Calculations on the elementary step CH₃CH(CH₃)NCHCHNC(CH₃)CH₃* → CH₃CH(CH₃)NCHCHNC(CH₂)CH₃* + H* at the Al/Ni-terminated (110) surface of NiAl with harmonic transition-state theory on r²SCAN+rVV10//rev-vdW-DF2 (remark: the same calculation in rev-vdW-DF2 missed its lab check on barriers) yield a log10(k_1/s⁻¹), forward step, T = 200 °C of 4.7, a log10(k_1/s⁻¹), forward step, T = 300 °C of 6.1, a log10(k_1/s⁻¹), forward step, T = 400 °C of 7.1 and a log10 of the site-normalized backward rate constant in s⁻¹ at unit coverages, 300 °C of 5.5.
With PBEsol, we obtain for the (100) 180° DW in polar Pca21-phase ZrO₂ (tetragonal displacement pattern conserved, zero shift between polar layers, (ε_a, ε_b) = (-1.5%, 0%) perpendicular to P) (remark: not checked against measurements) a domain-wall energy of 180.8 mJ/m², a wall-migration barrier for the entire wall advancing one step, each O staying in its own cation tetrahedron of 62.8 mJ/m² and a polarisation jump ΔP across the wall, oxygen not leaving its cation tetrahedron of 113.1 μC/cm2.
Calculations on wz-AlN with a cation-site Nd concentration of 25% (0 GPa, Al₃₆Nd₁₂N₄₈ quasirandom supercell, single configuration, one polar domain) with r²SCAN (remark: the same calculation in r2SCAN+rVV10 missed its lab check) yield a piezoelectric charge constant d33 of 7.9 pm/V, a piezoelectric charge constant d31 of -3.9 pm/V, a piezoelectric charge constant d15 of -7.0 pm/V and a piezoelectric strain coefficient d33,f of a laterally clamped film, along c of 4.92 pm/V.
Calculations on Hf substituting for one Ta atom at a depth of 4.2 Å in Si-terminated TaSi₂(101̄2) with RPBE on rescaled rev-vdW-DF2 geometries (remark: the same calculation in rev-vdW-DF2 missed its lab check on pure metals) yield a substitution energy of Hf for Ta relative to bulk Hf and bulk Ta of 0.07 eV.
With r²SCAN+rVV10, we obtain for the ligand transfer F* + Si(CH3)4 → CH3* + SiF(CH3)3, which hands CH3 to a top Mg atom (originally bonded to 5 F) on MgF₂ (110) surface (periodic surface cell, 1.58 nm² in area) (remark: this method missed its lab check on barriers) a forward activation barrier starting from the adsorbed reactant of 2.52 eV, a saddle-point energy relative to the separated reactants of 1.58 eV, a transition-state energy relative to the adsorbed products of 0.66 eV and an overall activation energy with desorption included, taken as the largest climb from any state to a later one of 2.52 eV.
With r²SCAN+rVV10 on r²SCAN geometries, we obtain for an extra Cu atom in organosilicate glass (SiCOH) with two methyl groups to three Si (mean over cells' lowest sites) (remark: not checked against measurements; the glass is a bond-switching model) a (+1/-1) thermodynamic transition level above the valence band edge of 4.11 eV.
Calculations on the surface reaction CH₃I_ads → CH₃_ads + I_ads on single-crystal W(110) with harmonic transition-state theory on RPBE//rev-vdW-DF2 yield a log10(k_1/s⁻¹), forward step, T = 200 °C of 9.6, a log10(k_1/s⁻¹), forward step, T = 300 °C of 10.2, a log10(k_1/s⁻¹), forward step, T = 400 °C of 10.7, a log10 of the site-normalized backward rate constant in s⁻¹ at unit coverages, 300 °C of -5.8 and a log10 of the reactive sticking coefficient at 300 °C of -0.8.
With HSE06//r²SCAN+rVV10, we obtain for initially clean InP(110) with 4.1 adsorbed HCl molecules per nm² (periodic surface cell, 1.47 nm² in area) (remark: r2SCAN+rVV10 missed its lab check on level shifts) an E_vac(modified) − E_vac(unmodified), each relative to the potential deep in the slab of 1.26 eV.
Calculations on gaseous Mg(NH2) (name: amidomagnesium) with binary-encounter-Bethe (BEB) theory on Hartree-Fock orbitals with an ωB97M-V threshold (remark: not checked against measurements) yield a total cross section for ionization by electron impact at 8 eV of 0.315 Å², a total cross section for ionization by electron impact at 10 eV of 1.03 Å², a total cross section for ionization by electron impact at 12 eV of 1.81 Å², a total cross section for ionization by electron impact at 15 eV of 2.80 Å², a total cross section for ionization by electron impact at 20 eV of 4.16 Å² and a total cross section for ionization by electron impact at 30 eV of 5.56 Å².
With HISS, we obtain for H-decorated O vacancy near the interface of amorphous HfO₂ on amorphous InGa₃Zn₂O₈ (within non-crystalline InGa₃Zn₂O₈, 0.7 Å from interface no. 1) (remark: one site in one model; includes a wider rearrangement of the stack; the passivant doesn't stay bonded at the defect; not checked against measurements) a binding energy of H relative to a free H atom (positive if bound), charge state +1 before and after binding of 3.51 eV.
With ωB97M-V/C-PCM//B3LYP-D4, we obtain for the wet-etch step in which aqueous F⁻ with NH₄⁺ cleaves the Si-Si bond of Si(SiH₃)(OH)₂-SiH₃ (cluster model of Si) (3 extra explicit H2O, [preassociated etchant] = 1 M, associative alternative to the lowest-energy path found) (remark: this method missed its lab check) a Δ‡G at 25 °C (greatest increase from the reactants or any preceding local minimum) of 39.4 kJ mol⁻¹.
With ωB97M-V//r²SCAN+rVV10, we obtain for MeSO3H adsorbed on hydroxylated anatase TiO2(001), with 4.7 terminal OH per nm² (molecular adsorbate, areal density 0.78 nm⁻²) (remark: not checked against measurements; the real surface's reconstruction is left out; at best metastable, as a reacted form is lower in r2SCAN+rVV10) an electronic adsorption energy ΔE_ads, exothermic negative of -0.95 eV.
With B2GP-PLYP-D3(BJ)//ωB97X-D3(BJ), we obtain for the gas-phase dissociation InH2(SMe) → InH(SMe) + H (remark: not checked against measurements) a bond dissociation energy at 0 K of 2.87 eV.
With transition-state theory on ωB97M-V//r²SCAN+rVV10, we obtain for (cyclopentadienyl)tris(dimethylamido)hafnium adsorbed on amorphous SiO₂ after drying, with exposed, strained Si and a free OH coverage of 1.4 per nm² (supercell area 1.45 nm², p_gas = 10 Pa) (remark: not checked against measurements; one patch of a glass that a learned potential made; the adsorbed molecule has a nearly broken bond; the slab has a lower form) a log10(equilibrium coverage) of the molecularly adsorbed species at 250 °C, as a fraction of sites and with reactions neglected of 0.0.
Calculations on surface decomposition of TiI₄* to TiI₃* + I* on the Si termination of TiSi₂(111) in the C54 phase with harmonic transition-state theory on r²SCAN+rVV10//rev-vdW-DF2 (remark: the same calculation in rev-vdW-DF2 missed its lab check on barriers; the saddle has no imaginary mode on a rigid slab; the saddle is mainly another motion than the bond's breaking) yield a log10(k_1/s⁻¹), forward step, T = 200 °C of 11.5, a log10(k_1/s⁻¹), forward step, T = 300 °C of 11.7, a log10(k_1/s⁻¹), forward step, T = 400 °C of 11.8, a log10 of the site-normalized backward rate constant in s⁻¹ at unit coverages, 300 °C of 4.3 and a log10 of the reactive sticking coefficient at 300 °C of 0.0.
With RPBE + transition-state theory with a kT/h prefactor, we obtain for an As_2O≡Ga• centre near the interface of Al₂O₃ on cation-terminated In₀.₅Ga₀.₅As(001) (0.5 Å into the In0.5Ga0.5As from interface 2, the lower cation-terminated (001) face of In0.5Ga0.5As against Al2O3, total charge 0, reaction: Ga-H + H′2 → Ga-H′ + HH′) (remark: one path at one site in one model; not checked against measurements) a log10 of the backward rate constant in s⁻¹, including ZPE correction, at 125 °C of 5.5 and a log10 of the backward rate constant in s⁻¹, including ZPE correction, at 400 °C of 8.8.
With optB88-vdW//rev-vdW-DF2, we obtain for acac(ads) + NH₃(ads) → Hacac(ads) + NH₂(ads) on Cu(111) (Hacac: acetylacetone (enol), acac: acetylacetonate) (remark: the same calculation in rev-vdW-DF2 missed its lab check; a lower minimum lies just before the saddle) an E_act vs. separately adsorbed reactants of 0.82 eV.
Calculations on a Ga atom (neighbours O at 1.82, 1.86, 1.92 and 1.93 Å; nearest metal Ga at 2.93 Å; 1.76 Å from the defect) at an O vacancy (charge +1; the missing O was bonded to 3 Ga; nearest metals Ga at 1.8 Å, Ga at 2.0 Å, Ga at 2.5 Å, In at 3.4 Å and Ga at 3.9 Å) in amorphous In-Ga oxide (In:Ga = 1:1) with HSE06 on r²SCAN geometries (remark: a learned potential made the glass; it may ionize in a larger cell; this form is never the stable one in HSE06) yield a N_s↑ − N_s↓ in the atom's PAW sphere of 0.005 electrons, an α minus β p-electron population in the atom's PAW sphere of 0.006 electrons and a local d spin magnetization in the PAW sphere of 0.004 electrons.
Calculations on an isolated Ne atom on suspended pristine monolayer h-BN (TS geometry for crossing the membrane) with r²SCAN+rVV10 (remark: bonds of the sheet break open) yield a calculated band gap at Γ for a periodic sheet of 72 atoms of 2.10 eV.
Calculations on the gas-phase dissociative electron attachment e⁻ + SbBr → Sb⁻ + Br with B2GP-PLYP-D3(BJ)//ωB97X-D3(BJ) (remark: not checked against measurements) yield a 0 K thermochemical limit for the reaction of 1.64 eV.
Calculations on an O atom (bonded to 2 In and 1 Zn; to 2 In, 1 Ga and 1 Zn without the defect; 3.64 Å from the defect) at interstitial H (charge +1; as a hydroxyl; nearest metals In at 2.5 Å, In at 2.7 Å, Zn at 2.8 Å, In at 2.9 Å and In at 3.0 Å) in amorphous In-Ga-Zn oxide (In:Ga:Zn = 5:1:3) with r²SCAN (remark: such values missed their lab check; a learned potential made the glass) yield a ¹⁷O QCC (C_Q) of 3.07 MHz and an asymmetry parameter of the nuclear quadrupole interaction of 0.89.
With HSE06 on r²SCAN+rVV10 geometries, we obtain for a free-standing (100) slab of monoclinic (P21/c) HfO₂ with 6 cation layers (-1.5% in-plane biaxial strain, unpassivated) (remark: not checked against measurements) a surface energy σ (mean of both faces, relative to the equally strained crystal) of 1.87 J/m², an excess energy over the strain-free bulk monoclinic polymorph (P21/c) of 537.4 meV per cation, a relative energy of the identically strained bulk counterpart (unstrained monoclinic P21/c bulk taken as zero) of 23.9 meV per cation and a magnitude of the vacuum-level offset between the two faces of 0.00 eV.
Calculations on hafnium on the aluminum site in sapphire (Al₂O₃) (charge -1, atom: Al with 3 O at 1.81 Å, 2.7 Å from the defect) with PBEsol ΔSCF on r²SCAN geometries (remark: such values missed their lab check, which had only other elements) yield an Al 2p binding energy shift with respect to the pristine bulk of -1.84 eV.
Calculations on the tin–lead neutral-atom pair in isolation (collision: head-on, energy: CM frame, electronic state: lowest found) with scalar-relativistic LDA (remark: not checked against measurements; lacks spin-orbit coupling, which matters here) yield a turning-point distance for a collision energy of 1 eV of 2.033 Å, a turning-point distance for a collision energy of 3 eV of 1.940 Å, a turning-point distance for a collision energy of 10 eV of 1.764 Å, a turning-point distance for a collision energy of 30 eV of 1.545 Å and a turning-point distance for a collision energy of 100 eV of 1.278 Å.
Calculations on acac(ads) + NH₃(ads) → Hacac(ads) + NH₂(ads) on Rh(111) (Hacac: acetylacetone (enol), acac: acetylacetonate) with rev-vdW-DF2 (remark: this method missed its lab check) yield an E_act vs. separately adsorbed reactants of 0.91 eV.
Calculations on the vapor-phase conversion of MoF₅ and AlCl₃ into MoClF₄ and AlCl₂F by exchange of ligands with ωB97X-D3(BJ) yield a r(Mo–F) of the reacting bond in the first reactant of 1.81 Å, a Mayer bond order of the first reactant's reacting molybdenum–fluorine bond of 0.96, a q_Hirshfeld(Mo) in the first reactant of 1.08 e, a d(Al–Cl) of the reacting bond in the second reactant of 2.07 Å, a Mayer bond order (MBO) of the reactive Al–Cl bond in the second reactant of 1.27 and an aluminum partial charge in reactant 2 (Hirshfeld scheme) of 0.54 e.
With r²SCAN, we obtain for the β-Sn symmetric tilt GB (rotation axis [11̄0], GB plane (332)) (remark: not checked against measurements; r2SCAN puts another bulk phase lower) an ideal work of separation of 0.88 J/m².
Calculations on an O atom (bonded to 2 Ga and 1 Zn; 3.57 Å from the defect) at an O vacancy (charge +2; the missing O was bonded to 1 In and 2 Zn; nearest metals Zn at 1.9 Å, Zn at 2.3 Å, In at 2.4 Å, Zn at 3.3 Å and In at 3.3 Å) in amorphous InGaZnO4 (cooled at 270 K/ps) with HSE06 on r²SCAN geometries (remark: such values missed their lab check; a learned potential made the glass) yield a ¹⁷O QCC (C_Q) of 4.94 MHz.
With harmonic transition-state theory on optB88-vdW//rev-vdW-DF2, we obtain for the dissociation of CH₂NH₂* into CHNH₂* and H* on the Si-terminated TiSi(210) surface (lattice parameters b < c < a) (remark: the same calculation in rev-vdW-DF2 missed its lab check on barriers) a log10(k_1/s⁻¹), forward step, T = 200 °C of 5.6, a log10(k_1/s⁻¹), forward step, T = 300 °C of 6.9, a log10(k_1/s⁻¹), forward step, T = 400 °C of 7.9 and a log10 of the site-normalized backward rate constant in s⁻¹ at unit coverages, 300 °C of 5.0.
Calculations on anatase TiO2 with 4 interstitial H and 1 Ti vacancy in 16 formula units (stress-free P4̄ cell, most stable atomic arrangement found) with HSE06 on r²SCAN+rVV10 geometries (remark: not checked against measurements) yield a calculated VBM–CBM gap of 3.63 eV.
With PBEsol, we obtain for a 2-atom silver nucleus on the surface of monolayer MoS₂ (adsorbed without reacting with the surface) (remark: the same calculation in r2SCAN+rVV10 missed its lab check) an energy of the heaped or upright form less the flat-lying form of 0.07 eV.
Calculations on the reaction GeH4(g) + Cl* → H* + GeH3Cl(g) (exchange with a surface group; the two bonds swap partners) at a surface Si atom on Cl-covered Si(001)-(2×1) whose reaction site has one P atom directly underneath (slab model with a 2.36 nm² lateral cell) with HSE06-D3(BJ)//r²SCAN+rVV10 (remark: not checked against measurements; its electronic state is in doubt) yield an adsorption energy before reaction (negative if bound) of -0.19 eV, a reaction energy from separated reactants to separated products of 0.29 eV and a pre-desorption reaction energy, from separated reactants to adsorbed products of 0.30 eV.